Computed values

We ran HSE06 on the (010) facet of InAlPSb in Cc, monoclinic (4.2 Å thick film) and found that its CBM depth below vacuum is 3.4 eV.
We ran HSE06 on Bi substituting for Sn (6-fold site) in a sheet of Sn2O3 (1 in 12) (remark: doubtful) and found that its CBM depth below vacuum is 5.7 eV.
When the (11-20) surface of Ca2NH in R-3m (14.1 Å film) is calculated with HISS, the CBM depth below vacuum is 1.3 eV.
We ran rev-vdW-DF2 on a two-dimensional (2D) nanosheet of SnSSe in P63mc, hexagonal (thickness of 4 layers) (remark: doubtful) and found that its CBM depth below vacuum is 6.4 eV.
We ran PBEsol on the (010) facet of Ge3O4 in Pbam, orthorhombic (8.4 Å thick film) and found that its CBM depth below vacuum is 4.1 eV.
When the (010) facet of CsAsH in C2/m, monoclinic (5.6 Å thick film) is calculated with MS0, the CBM depth below vacuum is 0.7 eV.
We ran r²SCAN on the (10-10) facet of Pb2SnS2Te in P-3m1, trigonal (14.8 Å thick film) and found that its CBM depth below vacuum is 4.0 eV.
We ran vdW-DF2 on a two-dimensional (2D) nanosheet of In2TeSe in P63mc, hexagonal (thickness of 2 layers) (remark: doubtful) and found that its CBM depth below vacuum is 5.8 eV.
When the (11-20) surface of RbKAg2Te2 in P-3m1 (7.1 Å film) is calculated with PBEsol, the CBM depth below vacuum is 3.0 eV.
When a substitutional Br impurity at the I site in a sheet of ZrS2I2 (1 of 12 replaced) is calculated with HLE17, the CBM depth below vacuum is 6.0 eV.
We ran HISS on the (11-20) facet of A-gadolinium oxide (7.4 Å thick film) and found that its CBM depth below vacuum is 1.2 eV. Experimentally, Gd2O3 (Ia-3) has an electron affinity of 2.5 eV.
We ran HISS+SOC on the (100) facet of Cd5S4Se in I-4, tetragonal (13.9 Å thick film) and found that its CBM depth below vacuum is 4.6 eV.
When the (11-20) facet of NaF3 in R-3m, rhombohedral (7.4 Å thick film) is calculated with TPSS, the CBM depth below vacuum is 5.6 eV.
We ran r2SCAN+D3(BJ) on the (101) facet of CsCuF3 in P4/mbm, tetragonal (11.7 Å thick film) and found that its CBM depth below vacuum is 5.1 eV.
We ran HSE06 on the (101) facet of cadmium oxide in I4/mcm, tetragonal (8.0 Å thick film) and found that its CBM depth below vacuum is 4.2 eV.
We ran HSE06 on the (010) surface of Sr5N2S2 in C2/m (9.7 Å film) and found that its CBM depth below vacuum is 2.0 eV.